First-principles data

a-InGaZnO4 at a low density of 5.24 g/cm³, O atom (bonded to 2 Ga and 1 Zn at 1.83 to 2.08 Å), pristine structure from quench run 7 by r2SCAN (remark: such values missed their lab check; a learned potential made the glass) => nuclear quadrupole coupling constant C_Q of ¹⁷O 4.70 MHz, EFG asymmetry parameter η 0.67